Relaxed structures from a DFT study of La on Ga's site in Ga3AlAs4 (P-43m)

They can include metastable forms and reference structures, such as a clean host or a free molecule. Learned potentials proposed many of the starting structures, and made any amorphous part.

A periodic cell (Al12As48Ga35La, charge +1, atomic moments summing to 0.6 μB), relaxed in r2SCAN:
96
Lattice="5.6712 11.3425 5.6712 5.6712 5.6712 -11.3425 -5.6712 11.3425 -5.6712" pbc="T T T"
Ga 0.004 14.181 -14.18
As 1.415 15.607 -12.765
As 1.872 21.625 -12.332
Ga 2.834 14.197 -11.351
Al -0.019 16.977 -11.326
Ga 2.966 19.756 -11.229
As 3.924 10.176 -10.296
As 7.079 12.727 -9.926
As 1.362 12.822 -9.947
As -1.436 15.591 -9.906
As 4.264 15.589 -9.926
As 1.414 18.399 -9.917
As 4.312 21.276 -9.878
Ga -2.823 11.356 -8.515
Ga 2.738 11.401 -8.536
Ga -0.025 14.206 -8.493
Ga 5.682 14.17 -8.51
Ga 2.844 16.992 -8.494
Ga 0.016 19.84 -8.501
Ga 5.679 19.82 -8.505
Ga 2.849 22.682 -8.484
La 5.63 9.082 -8.352
As 1.42 9.904 -7.101
As 4.277 12.716 -7.11
As -1.398 12.757 -7.097
As 1.432 15.575 -7.081
As 7.094 15.587 -7.092
As 4.258 18.418 -7.088
As 1.419 21.265 -7.086
As 7.041 21.274 -7.13
As 4.258 24.115 -7.083
As 4.18 6.975 -7.033
Ga 8.398 19.768 -5.788
Ga 2.828 2.837 -5.667
Al -0.013 5.687 -5.657
Ga 2.815 8.457 -5.658
Al 0.013 11.342 -5.688
Al -5.649 11.355 -5.668
Ga -2.834 14.139 -5.68
Ga 2.841 14.144 -5.664
Ga 8.524 14.195 -5.667
Al 0.022 17.003 -5.672
Al 5.657 16.985 -5.677
Ga 2.841 19.842 -5.678
Al 5.658 22.683 -5.674
Al 5.691 11.433 -5.547
As -1.412 9.94 -4.283
As 4.269 9.901 -4.267
As -4.249 12.757 -4.255
As -1.401 15.574 -4.267
As 4.251 15.574 -4.254
As 9.939 15.609 -4.257
As 1.424 18.43 -4.26
As 7.068 18.398 -4.26
As 4.251 21.267 -4.261
As 1.389 7.097 -4.226
As 1.423 12.735 -4.249
As 7.117 12.834 -4.175
Ga -0.011 8.548 -2.859
Ga -2.839 11.334 -2.861
Ga -2.703 17.097 -2.865
Ga 5.662 19.841 -2.853
Ga 0.053 19.892 -2.855
Ga 2.826 5.673 -2.835
Ga 2.845 11.32 -2.835
Ga 0.021 14.174 -2.831
Ga 5.648 14.202 -2.781
Ga 2.838 17.009 -2.845
Ga 8.473 16.967 -2.836
As -1.444 7.145 -1.477
As 1.42 4.24 -1.422
As 4.27 7.066 -1.423
As 1.429 9.904 -1.417
As -1.393 12.729 -1.433
As 4.246 12.744 -1.414
As 1.43 15.592 -1.417
As 7.062 15.602 -1.386
As 4.254 18.427 -1.426
As -1.339 18.499 -1.406
As 1.437 21.293 -1.42
Al -0.006 5.734 -0.115
Ga 2.851 8.478 -0.013
Al 0.019 11.32 -0.004
Al 5.67 11.336 -0.005
Ga 2.832 14.162 0.004
Al 0.026 17.011 -0.001
Ga 2.84 19.854 -0.015
As 4.258 9.908 1.4
As 1.417 12.742 1.415
As 7.083 12.754 1.41
As 4.25 15.591 1.408
As 1.423 18.442 1.411
Ga 2.842 11.32 2.817
Ga 5.668 14.176 2.822
Ga 2.828 17.004 2.817
As 4.26 12.736 4.232

A periodic cell (Al6As24Ga17La), relaxed in r2SCAN with forces of up to 0.23 eV/Å left:
48
Lattice="-5.6712 -5.6712 5.6712 -5.6712 5.6712 5.6712 -5.6712 0 -11.3425" pbc="T T T"
As -7.308 1.001 -6.88
Ga -8.564 -2.935 -5.603
Al -5.644 -0.157 -5.606
Ga -8.606 2.681 -5.614
As -4.261 1.383 -4.281
As -7.071 -1.531 -4.205
As -9.998 1.334 -4.185
As -10.078 -4.18 -4.133
Ga -8.389 0.02 -2.851
Ga -2.846 -0.048 -2.876
Ga -5.667 -2.859 -2.752
Ga -11.389 2.798 -2.792
La -11.946 -2.297 -2.274
As -7.005 1.447 -1.453
As -15.546 -1.445 -1.449
As -4.238 -1.422 -1.406
As -12.778 1.33 -1.414
As -9.906 4.198 -1.441
As -9.597 -1.22 -1.183
Al -16.966 0.003 0.03
Al -5.652 -0.007 -0.006
Ga -8.471 2.807 -0.039
Ga -8.408 -2.903 0.059
Al -11.232 0.078 0.085
As -12.772 -1.444 1.317
As -7.031 -1.441 1.438
As -4.234 1.399 1.407
As -7.075 4.253 1.361
As -9.876 1.486 1.484
Ga -11.344 -2.811 2.756
Ga -2.907 -0.161 2.783
Ga -14.246 0.003 2.757
Ga -8.459 -0.012 2.808
Ga -5.653 2.872 2.771
Ga -5.698 -2.884 2.851
As -9.941 -1.423 4.15
As -7.088 -4.342 4.215
As -4.276 -1.531 4.25
As -12.77 1.348 4.227
As -7.044 1.462 4.163
Ga -8.587 -2.915 5.514
Al -5.646 0.033 5.538
Al -11.335 -0.037 5.611
Ga -8.475 2.81 5.624
As -7.299 -1.255 6.684
As -9.982 1.452 7.013
As -7.065 4.195 7.056
Ga -8.578 0.043 8.362

A periodic cell (Al12As48Ga35La), relaxed in r2SCAN:
96
Lattice="5.6712 11.3425 5.6712 5.6712 5.6712 -11.3425 -5.6712 11.3425 -5.6712" pbc="T T T"
Al 0.026 17.069 -16.934
As 1.267 18.563 -15.451
Ga 2.763 17.068 -14.211
As 1.419 15.585 -12.764
Ga 2.819 14.168 -11.337
Ga 2.938 19.809 -11.272
Al 0.011 16.881 -11.247
As 4.041 10.116 -10.277
As 1.329 12.815 -9.922
As 4.251 15.57 -9.92
As 1.425 18.404 -9.93
As 7.07 18.401 -9.915
As 4.293 21.26 -9.876
As 7.081 24.101 -9.926
As -1.439 15.537 -9.84
Ga 2.765 11.39 -8.613
Ga -2.827 11.343 -8.479
Ga 5.68 14.148 -8.509
Ga 2.836 16.982 -8.495
Ga 0.011 19.814 -8.506
Ga 5.66 19.818 -8.495
Ga 2.846 22.669 -8.482
Ga 8.49 22.676 -8.504
Ga 5.665 25.502 -8.491
Ga -0.055 14.157 -8.412
La 5.131 8.98 -7.981
As 1.467 9.877 -7.113
As 4.287 12.678 -7.11
As 1.432 15.569 -7.066
As 7.09 15.569 -7.086
As 4.25 18.399 -7.074
As 9.922 18.395 -7.087
As 1.418 21.246 -7.087
As 7.027 21.266 -7.124
As 4.246 24.099 -7.062
As -1.44 12.734 -7.015
As 7.422 10.137 -6.871
As 4.015 6.695 -6.846
Ga 8.418 19.805 -5.778
Ga -2.84 8.508 -5.667
Al 0.021 11.299 -5.68
Ga 2.85 14.114 -5.674
Ga 8.534 14.172 -5.667
Al 0.012 16.988 -5.654
Al 5.663 16.97 -5.667
Ga 2.838 19.827 -5.662
Al 5.65 22.664 -5.658
Ga 2.75 8.372 -5.582
Al 5.788 11.402 -5.583
Ga -2.902 14.126 -5.583
As 4.287 9.875 -4.313
As -1.451 9.962 -4.263
As 1.42 12.72 -4.261
As -1.4 15.565 -4.251
As 4.241 15.561 -4.252
As 7.077 18.401 -4.263
As 1.316 7.066 -4.162
As 7.112 12.826 -4.17
As 9.93 15.59 -4.244
As 1.413 18.429 -4.242
As 4.245 21.255 -4.235
Ga 2.838 11.287 -2.862
Ga 2.817 5.647 -2.806
Ga -0.072 8.565 -2.823
Ga 0.009 14.146 -2.822
Ga 5.607 14.147 -2.779
Ga 8.396 16.877 -2.845
Ga 2.829 16.995 -2.835
Ga -2.714 17.079 -2.849
Ga 5.668 19.817 -2.837
Ga 0.048 19.896 -2.815
As 1.415 4.215 -1.407
As -1.441 7.127 -1.448
As 4.263 7.064 -1.412
As 1.427 9.9 -1.417
As -1.407 12.719 -1.418
As 4.218 12.694 -1.404
As 7.002 15.534 -1.376
As 1.419 15.576 -1.412
As 4.245 18.418 -1.409
As -1.341 18.481 -1.412
As 1.419 21.313 -1.376
Al 0.016 5.727 -0.097
Ga 2.839 8.474 0.007
Al 0.006 11.306 0.001
Al 5.671 11.31 0.008
Ga 2.816 14.137 0.011
Ga 8.489 14.159 0.031
Al 0.009 16.996 0.006
Al 5.634 16.994 0.028
As 1.42 7.058 1.419
As 4.253 9.904 1.416
As 7.076 12.731 1.429
As 4.225 15.568 1.43
Ga 2.836 11.312 2.832
Ga 5.658 14.152 2.844

A periodic cell (Al12As48Ga35La), relaxed in r2SCAN:
96
Lattice="5.6712 11.3425 5.6712 5.6712 5.6712 -11.3425 -5.6712 11.3425 -5.6712" pbc="T T T"
Ga -0.004 14.175 -14.163
As 1.418 15.599 -12.755
Ga 2.822 14.176 -11.329
Al -0.004 16.911 -11.254
Ga 2.927 19.829 -11.271
As 4.022 10.147 -10.226
As 1.351 12.812 -9.918
As -1.443 15.552 -9.85
As 4.256 15.585 -9.92
As 1.42 18.419 -9.929
As 7.074 18.417 -9.916
As 4.294 21.274 -9.88
As 7.082 24.109 -9.923
Ga 2.773 11.399 -8.553
Ga -2.823 11.354 -8.494
Ga 5.682 14.162 -8.507
Ga 2.84 16.997 -8.498
Ga 0.007 19.835 -8.505
Ga 5.665 19.833 -8.496
Ga 2.841 22.685 -8.489
Ga 8.494 22.682 -8.504
Ga -0.031 14.177 -8.446
La 5.406 8.752 -8.214
As 1.442 9.901 -7.103
As -1.408 12.744 -7.058
As 4.275 12.725 -7.097
As 1.432 15.586 -7.075
As 7.09 15.586 -7.085
As 4.255 18.414 -7.079
As 9.919 18.414 -7.085
As 1.418 21.262 -7.088
As 7.035 21.276 -7.119
As 4.25 24.109 -7.069
As 3.997 6.752 -6.834
As 7.403 10.181 -6.844
Ga 8.425 19.826 -5.756
Ga -2.838 8.509 -5.667
Al -5.655 11.348 -5.655
Al 0.02 11.322 -5.676
Ga 2.848 14.149 -5.668
Ga -2.837 14.154 -5.654
Ga 8.523 14.18 -5.664
Al 0.016 17.002 -5.663
Al 5.663 16.986 -5.665
Ga 2.839 19.838 -5.67
Al 5.657 22.681 -5.658
Ga 2.822 2.825 -5.647
Ga 2.763 8.44 -5.596
Al 5.737 11.408 -5.597
As -1.418 9.941 -4.27
As 4.275 9.901 -4.288
As 1.422 12.742 -4.256
As -4.25 12.753 -4.257
As -1.402 15.588 -4.255
As 1.419 18.434 -4.253
As 7.073 18.417 -4.257
As 1.341 7.087 -4.183
As 7.095 12.824 -4.184
As 4.246 15.58 -4.244
As 9.925 15.601 -4.243
As 4.246 21.266 -4.247
Ga 2.819 5.67 -2.815
Ga -0.047 8.548 -2.824
Ga -2.838 11.343 -2.849
Ga 2.836 11.308 -2.849
Ga 0.011 14.165 -2.828
Ga 5.618 14.16 -2.782
Ga 8.4 16.904 -2.835
Ga 2.832 17.008 -2.833
Ga -2.724 17.095 -2.843
Ga 5.663 19.837 -2.835
Ga 0.046 19.891 -2.837
As 1.414 4.242 -1.407
As -1.443 7.136 -1.446
As 4.264 7.078 -1.412
As 1.422 9.914 -1.417
As -1.402 12.741 -1.413
As 4.224 12.717 -1.403
As 7.009 15.55 -1.374
As 1.421 15.589 -1.412
As 4.248 18.428 -1.409
As -1.343 18.493 -1.412
As 1.434 21.293 -1.412
Al -0.001 5.734 -0.081
Ga 2.841 8.492 0.003
Al 0.008 11.321 0.004
Al 5.67 11.326 0.006
Ga 2.822 14.152 0.013
Al 0.011 17.009 0.005
Al 5.642 17.012 0.029
As 1.421 7.075 1.414
As 4.254 9.919 1.416
As 7.075 12.747 1.427
As 4.234 15.581 1.43
Ga 2.834 11.329 2.835
Ga 5.663 14.167 2.848

A periodic cell (Al6As24Ga17La), relaxed in r2SCAN:
48
Lattice="-5.6712 -5.6712 5.6712 -5.6712 5.6712 5.6712 -5.6712 0 -11.3425" pbc="T T T"
As -9.958 -1.476 -7.045
As -7.256 1.177 -6.916
Ga -8.457 -2.875 -5.687
Ga -8.563 2.792 -5.65
Al -5.674 -0.082 -5.608
As -9.79 -4.453 -4.397
As -4.24 1.389 -4.26
As -7.085 -1.474 -4.193
As -9.957 1.402 -4.219
Ga -5.666 -2.827 -2.753
La -11.362 -2.702 -2.793
Ga -2.835 -0.028 -2.839
Ga -8.416 0.073 -2.833
Ga -11.345 2.843 -2.829
As -4.246 -1.405 -1.382
As -12.731 1.399 -1.444
As -7.02 1.474 -1.418
As -9.919 4.248 -1.415
As -9.662 -1.162 -1.154
Al -5.669 0.006 0.005
Ga -8.509 2.827 -0.01
Ga -8.43 -2.85 0.076
Al -11.324 0.075 0.075
As -12.726 -1.471 1.368
As -4.239 1.398 1.409
As -7.091 4.265 1.379
As -7.055 -1.398 1.467
As -9.928 1.483 1.478
Ga -11.304 -2.828 2.792
Ga -14.119 -0.08 2.819
Ga -2.898 -0.094 2.839
Ga -8.5 0.026 2.834
Ga -5.668 2.848 2.754
Ga -5.702 -2.838 2.876
As -9.948 -1.392 4.203
As -7.076 1.485 4.189
As -4.247 4.204 4.196
As -7.099 -4.287 4.254
As -12.769 1.394 4.258
Ga -8.575 -2.85 5.588
Al -5.679 0.076 5.593
Al -5.662 5.602 5.613
Al -11.343 0.004 5.663
Ga -8.497 2.827 5.674
As -7.323 -1.18 6.821
As -9.981 1.468 7.084
As -7.086 4.245 7.083
Ga -8.582 0.063 8.492

A periodic cell (Al12As48Ga35La), relaxed in r2SCAN:
96
Lattice="5.6712 11.3425 5.6712 5.6712 5.6712 -11.3425 -5.6712 11.3425 -5.6712" pbc="T T T"
Ga 0.004 14.176 -14.169
As 1.414 15.611 -12.758
As 4.261 18.427 -12.75
Ga 2.831 14.184 -11.339
Al -0.02 16.947 -11.273
Al 5.673 17 -11.333
Ga 2.903 19.852 -11.274
As 4.05 10.125 -10.128
As 1.377 12.8 -9.942
As 7.082 12.751 -9.921
As -1.441 15.565 -9.871
As 4.25 15.594 -9.918
As 1.413 18.43 -9.929
As 7.079 18.422 -9.92
As 4.291 21.277 -9.881
La 5.68 8.515 -8.458
Ga -2.817 11.347 -8.51
Ga 2.771 11.404 -8.516
Ga 0 14.182 -8.502
Ga 5.671 14.169 -8.5
Ga 2.834 17.008 -8.499
Ga -0.003 19.842 -8.504
Ga 5.672 19.835 -8.497
Ga 2.834 22.69 -8.492
Ga 8.503 22.685 -8.508
As 1.42 9.92 -7.094
As -1.365 12.744 -7.113
As 4.254 12.752 -7.082
As 1.419 15.594 -7.086
As 7.089 15.589 -7.086
As 4.258 18.418 -7.083
As 9.922 18.423 -7.085
As 1.415 21.265 -7.09
As 7.053 21.274 -7.12
As 4.255 24.108 -7.078
As 4.03 6.861 -6.869
As 7.324 10.173 -6.852
Al 0.014 11.332 -5.669
Ga -2.773 14.159 -5.725
Ga 2.835 14.172 -5.664
Ga 8.515 14.181 -5.659
Al -0.002 16.994 -5.67
Al 5.667 16.994 -5.665
Ga 2.837 19.838 -5.679
Ga 8.445 19.846 -5.727
Al 5.664 22.678 -5.67
Ga 2.828 25.509 -5.656
Al -0.016 5.668 -5.645
Ga 2.768 8.489 -5.603
Al 5.689 11.41 -5.595
As -4.067 12.562 -4.453
As -1.38 9.899 -4.268
As 4.257 9.921 -4.26
As 1.418 12.753 -4.251
As 1.423 18.411 -4.276
As 7.077 18.425 -4.258
As 4.252 21.262 -4.261
As 1.37 7.081 -4.2
As 7.085 12.818 -4.193
As -1.417 15.588 -4.243
As 4.247 15.591 -4.245
As 9.929 15.606 -4.242
Ga 0.038 19.85 -2.869
Ga 2.822 5.667 -2.814
Ga -0.009 8.516 -2.822
Ga -2.775 11.289 -2.841
Ga 2.829 11.326 -2.83
Ga 0.008 14.169 -2.826
Ga 5.631 14.173 -2.788
Ga 8.426 16.941 -2.825
Ga 2.833 17.008 -2.832
Ga -2.753 17.088 -2.824
Ga 5.665 19.843 -2.835
As 1.441 21.242 -1.464
As 1.407 4.243 -1.402
As -1.435 7.129 -1.443
As 4.256 7.082 -1.41
As 1.417 9.921 -1.408
As 4.231 12.735 -1.399
As 1.419 15.593 -1.411
As 7.031 15.563 -1.383
As 4.257 18.422 -1.414
As -1.354 18.486 -1.409
Al -0.019 5.723 -0.053
Al 0.013 22.622 -0.057
Ga 2.834 8.494 0.009
Al 5.668 11.328 0.005
Ga 2.827 14.163 0.014
Al 0.01 17.01 0.005
Ga 2.842 19.842 -0.003
As 4.252 9.919 1.415
As 7.079 12.748 1.421
As 4.242 15.586 1.428
As 1.415 18.438 1.415
Ga 2.834 11.331 2.836
Ga 5.67 14.166 2.843

A periodic cell (Al6As24Ga17La, charge +1, atomic moments summing to 0.6 μB), relaxed in r2SCAN with forces of up to 0.17 eV/Å left:
48
Lattice="-5.6712 -5.6712 5.6712 -5.6712 5.6712 5.6712 -5.6712 0 -11.3425" pbc="T T T"
As -9.941 -1.481 -7.062
As -7.332 1.026 -6.677
Ga -8.468 -2.849 -5.624
Ga -8.545 2.846 -5.551
Al -5.555 -0.121 -5.519
As -12.699 4.266 -4.255
As -9.859 -4.296 -4.24
As -7.058 -1.476 -4.157
As -9.934 1.421 -4.161
La -12.01 -2.816 -2.896
Ga -5.673 2.814 -2.863
Ga -8.464 -0.012 -2.782
Ga -2.796 -0.009 -2.817
Ga -11.342 2.863 -2.783
As -15.519 -1.438 -1.451
As -9.902 -1.401 -1.388
As -4.219 -1.409 -1.404
As -12.726 1.427 -1.385
As -7.04 1.423 -1.393
As -9.876 4.241 -1.396
Ga -8.49 -2.814 0.007
Al -16.91 -0.005 0
Al -11.273 0.019 0.028
Al -5.611 0.013 0.011
Ga -8.461 2.83 0.012
As -12.72 -1.41 1.419
As -7.075 -1.371 1.411
As -4.168 1.447 1.438
As -9.898 1.458 1.443
As -7.055 4.287 1.399
As -9.867 -4.246 1.452
Ga -5.723 -2.801 2.831
Ga -2.862 -0.112 2.848
Ga -8.482 0.033 2.822
Ga -5.635 2.893 2.775
Ga -14.132 -0.014 2.857
Ga -11.32 2.8 2.91
As -9.957 -1.387 4.183
As -7.051 1.51 4.178
As -7.035 -4.268 4.266
As -12.75 1.407 4.293
Ga -8.551 -2.831 5.54
Al -5.559 0.153 5.551
Al -11.314 0.019 5.674
Ga -8.461 2.867 5.668
As -7.421 -0.93 6.637
As -9.959 1.513 7.077
Ga -8.57 0.159 8.53

A periodic cell (Al12As48Ga35La, charge +1, atomic moments summing to 0.6 μB), relaxed in r2SCAN with forces of up to 0.13 eV/Å left:
96
Lattice="5.6712 11.3425 5.6712 5.6712 5.6712 -11.3425 -5.6712 11.3425 -5.6712" pbc="T T T"
Ga -0.002 14.167 -14.161
Ga 2.833 22.68 -14.151
As 1.429 15.588 -12.761
As 4.246 18.429 -12.751
As 4.253 24.103 -12.748
Ga 2.837 14.189 -11.322
Al 5.662 17.017 -11.333
Ga 2.814 19.852 -11.349
Al 5.663 22.679 -11.339
Al 0.07 16.888 -11.206
As 3.923 10.346 -10.333
As 1.34 12.822 -9.928
As -1.442 15.54 -9.855
As 4.253 15.604 -9.908
As 1.429 18.428 -9.893
As 7.077 18.423 -9.913
As 4.226 21.27 -9.938
As 7.078 24.102 -9.926
La 5.01 8.451 -8.547
Ga -2.841 11.332 -8.491
Ga 2.756 11.466 -8.491
Ga 5.671 14.185 -8.502
Ga 2.841 17.008 -8.472
Ga 8.501 17.009 -8.499
Ga -0.007 19.837 -8.484
Ga 5.619 19.834 -8.541
Ga 2.818 22.674 -8.503
Ga -0.035 14.172 -8.436
As 7.004 21.288 -7.151
As 1.445 9.903 -7.096
As 7.081 9.926 -7.085
As -1.412 12.723 -7.063
As 4.264 12.768 -7.07
As 1.412 15.592 -7.064
As 7.089 15.596 -7.073
As 4.263 18.426 -7.061
As 1.409 21.262 -7.075
As 4.236 24.098 -7.088
As 3.932 6.674 -6.657
Ga 8.417 19.852 -5.794
Ga -2.84 8.506 -5.666
Al -5.628 11.324 -5.677
Al 0.027 11.34 -5.66
Al 5.705 11.341 -5.663
Ga -2.812 14.159 -5.66
Ga 2.839 14.187 -5.651
Ga 8.505 14.173 -5.66
Al -0.005 17.005 -5.651
Al 5.691 17.014 -5.651
Ga 2.826 19.841 -5.663
Al 5.641 22.687 -5.664
Ga 2.825 25.496 -5.649
Ga 2.757 8.511 -5.537
As -1.412 9.936 -4.277
As -4.207 12.72 -4.279
As 1.34 7.073 -4.18
As 4.266 9.931 -4.239
As 1.422 12.762 -4.24
As 7.077 12.77 -4.234
As -1.424 15.595 -4.237
As 4.262 15.604 -4.239
As 9.939 15.597 -4.246
As 1.411 18.422 -4.248
As 7.121 18.45 -4.218
As 4.245 21.264 -4.248
Ga 0.001 2.843 -2.827
Ga 2.839 5.678 -2.815
Ga -0.038 8.561 -2.828
Ga -2.817 11.336 -2.841
Ga 2.82 11.332 -2.82
Ga 5.62 14.135 -2.824
Ga -0.006 14.175 -2.822
Ga 8.42 16.88 -2.815
Ga 2.826 17.008 -2.827
Ga -0.007 19.832 -2.835
Ga 5.654 19.85 -2.827
As -1.447 7.145 -1.458
As 1.435 4.245 -1.407
As 4.25 7.086 -1.391
As 1.402 9.928 -1.403
As 4.227 12.732 -1.394
As 7.005 15.526 -1.376
As 1.412 15.593 -1.406
As 4.245 18.428 -1.411
As 1.412 21.239 -1.43
Al 0.07 5.793 -0.11
Ga 2.841 8.524 0.013
Al 5.668 11.335 0.012
Ga 2.819 14.167 0.01
Al 5.64 17.014 0.015
As 1.433 7.102 1.429
As 4.258 9.93 1.432
As 7.077 12.746 1.437
As 4.241 15.583 1.426
Ga 2.828 17.016 2.825
As 4.267 12.754 4.263

A periodic cell (Al6As24Ga17La, charge +1, net moment 1 μB), relaxed in HSE06:
48
Lattice="-5.6712 -5.6712 5.6712 -5.6712 5.6712 5.6712 -5.6712 0 -11.3425" pbc="T T T"
As -9.896 -1.481 -7.065
As -7.115 1.294 -7.068
Ga -8.501 -2.941 -5.653
Al -5.679 -0.061 -5.666
Ga -8.536 2.724 -5.691
Al -11.323 5.645 -5.664
As -12.745 4.226 -4.259
As -9.959 -4.281 -4.233
As -7.073 -1.491 -4.249
As -9.961 1.353 -4.222
As -4.269 1.363 -4.246
Ga -8.386 0.038 -2.865
Ga -5.663 -2.822 -2.766
Ga -2.833 -0.045 -2.843
Ga -11.346 2.82 -2.831
La -11.395 -2.202 -2.701
As -12.735 1.344 -1.454
As -4.238 -1.419 -1.385
As -7.026 1.449 -1.416
As -9.924 4.229 -1.428
As -9.476 -1.088 -0.956
Al -5.666 -0.02 0.012
Ga -8.505 2.826 -0.025
Ga -8.377 -2.964 0.132
Al -11.354 0.07 0.127
As -12.798 -1.469 1.37
As -4.256 1.38 1.426
As -7.093 4.25 1.38
As -7.035 -1.422 1.484
As -9.908 1.475 1.473
Ga -11.343 -2.823 2.772
Ga -2.843 -0.066 2.831
Ga -14.201 -0.028 2.803
Ga -8.496 -0.002 2.835
Ga -5.668 2.855 2.776
Ga -5.669 -2.848 2.884
As -7.077 -4.313 4.237
As -9.968 -1.421 4.176
As -12.753 1.37 4.235
As -7.081 1.462 4.2
As -4.254 4.207 4.247
Ga -8.625 -2.951 5.528
Al -11.338 -0.025 5.65
Al -5.653 0.035 5.558
Ga -8.49 2.819 5.678
As -7.439 -1.182 6.677
As -9.976 1.448 7.067
Ga -8.61 0.026 8.479

A periodic cell (Al6As24Ga17La), relaxed in HSE06:
48
Lattice="-5.6712 -5.6712 5.6712 -5.6712 5.6712 5.6712 -5.6712 0 -11.3425" pbc="T T T"
As -7.095 -1.424 -9.916
As -9.966 -1.475 -7.033
As -7.283 1.147 -6.891
Ga -8.499 -2.883 -5.642
Al -5.682 -0.085 -5.589
Ga -8.583 2.779 -5.626
As -9.894 -4.354 -4.292
As -7.096 -1.474 -4.178
As -9.983 1.401 -4.192
As -4.266 1.405 -4.244
Ga -2.854 -0.013 -2.826
Ga -8.419 0.079 -2.819
Ga -11.372 2.844 -2.8
Ga -5.68 -2.816 -2.731
La -11.492 -2.572 -2.662
As -7.108 -4.274 -1.397
As -4.258 -1.393 -1.363
As -12.757 1.392 -1.413
As -7.026 1.484 -1.409
As -9.932 4.249 -1.402
As -9.63 -1.133 -1.108
Al -5.681 0.017 0.028
Ga -8.514 2.834 0.004
Ga -8.435 -2.855 0.097
Al -11.319 0.088 0.102
As -12.763 -1.444 1.377
As -4.259 1.417 1.435
As -7.107 4.281 1.395
As -7.063 -1.397 1.484
As -9.935 1.5 1.502
Ga -11.334 -2.799 2.802
Ga -2.917 -0.095 2.844
Ga -14.17 -0.04 2.827
Ga -8.508 0.031 2.848
Ga -5.683 2.881 2.784
Ga -5.714 -2.83 2.894
As -9.962 -1.388 4.21
As -7.083 1.497 4.2
As -4.25 4.229 4.23
As -7.11 -4.284 4.268
Ga -8.597 -2.858 5.591
Al -5.687 0.083 5.594
Al -11.352 0.008 5.673
Ga -8.508 2.835 5.686
Al -5.667 5.635 5.659
As -7.356 -1.161 6.783
As -9.997 1.478 7.096
Ga -8.593 0.07 8.485

A periodic cell (Al6As24Ga17La, charge +2), relaxed in HSE06:
48
Lattice="-5.6712 -5.6712 5.6712 -5.6712 5.6712 5.6712 -5.6712 0 -11.3425" pbc="T T T"
Ga -8.464 -0.03 -8.496
As -9.864 -1.481 -7.084
As -7.043 1.389 -7.123
As -9.936 4.188 -7.067
Ga -8.503 -2.96 -5.651
Al -5.688 -0.032 -5.69
Ga -8.51 2.707 -5.693
Al -11.317 5.654 -5.645
As -7.069 -1.492 -4.271
As -9.983 -4.244 -4.209
As -9.949 1.335 -4.208
As -4.275 1.351 -4.229
As -12.737 4.23 -4.249
Ga -5.668 -2.835 -2.777
La -11.371 -2.022 -2.792
Ga -2.831 -0.057 -2.838
Ga -8.379 0.006 -2.85
Ga -11.342 2.813 -2.833
As -12.728 1.324 -1.462
As -4.241 -1.431 -1.396
As -7.042 1.434 -1.392
As -9.937 4.232 -1.427
As -9.484 -1.138 -0.929
Al -5.658 -0.028 0.012
Ga -8.513 2.838 -0.033
Al -11.377 0.045 0.141
Ga -8.371 -2.999 0.155
As -12.821 -1.472 1.401
As -4.251 1.372 1.433
As -7.092 4.233 1.399
As -7.028 -1.408 1.491
As -9.899 1.464 1.452
Ga -11.355 -2.844 2.781
Ga -14.228 -0.012 2.812
Ga -8.502 -0.001 2.832
Ga -5.662 2.835 2.786
Ga -5.665 -2.851 2.881
As -7.066 -4.321 4.23
As -9.985 -1.412 4.165
As -12.755 1.365 4.236
As -7.106 1.446 4.233
Ga -8.639 -2.988 5.503
Al -5.613 0.029 5.545
Al -11.348 -0.035 5.655
Ga -8.491 2.838 5.698
As -7.506 -1.148 6.608
As -9.973 1.441 7.056
Ga -8.634 0.017 8.505

A periodic cell (Al6As24Ga17La, charge -2), relaxed in HSE06:
48
Lattice="-5.6712 -5.6712 5.6712 -5.6712 5.6712 5.6712 -5.6712 0 -11.3425" pbc="T T T"
As -9.933 -1.485 -7.069
As -7.222 1.131 -6.973
Ga -8.552 2.712 -5.691
Ga -8.553 -2.93 -5.614
Al -5.674 -0.088 -5.576
As -12.729 4.242 -4.274
As -7.107 -1.508 -4.194
As -4.238 1.328 -4.191
As -9.979 1.401 -4.229
As -10.016 -4.199 -4.145
Ga -2.814 -0.047 -2.794
Ga -8.431 0.08 -2.844
Ga -11.345 2.845 -2.794
Ga -5.673 -2.793 -2.711
La -11.456 -2.253 -2.202
As -6.976 1.493 -1.453
As -15.538 -1.407 -1.435
As -12.758 1.384 -1.422
As -9.889 4.276 -1.438
As -4.252 -1.379 -1.319
Ga -9.231 -3.501 -0.76
As -9.281 -0.908 -0.821
Al -16.942 0.029 0.033
Ga -8.486 2.823 -0.036
Al -5.745 -0.021 0.093
Al -11.235 0.175 0.083
As -7.187 -1.558 1.315
As -12.693 -1.477 1.258
As -4.244 1.416 1.402
As -7.072 4.258 1.395
As -9.886 1.544 1.541
Ga -14.13 -0.025 2.689
Ga -11.27 -2.791 2.774
Ga -5.738 -2.75 2.825
Ga -2.897 -0.097 2.804
Ga -8.38 -0.021 2.759
Ga -5.63 2.881 2.8
As -7.036 -4.299 4.24
As -9.889 -1.375 4.181
As -12.71 1.314 4.215
As -7.061 1.489 4.191
Ga -8.551 -2.886 5.545
Al -5.674 0.047 5.566
Al -11.307 -0.021 5.659
Ga -8.493 2.822 5.678
As -7.189 -1.341 6.809
As -9.967 1.46 7.094
Ga -8.509 0.007 8.386
